Within DFT (PBEsol), Ge3N4 (P31c) (biaxially strained by -1% in the (10-10) plane) is found to have an effective mass of electrons of 0.26 mₑ.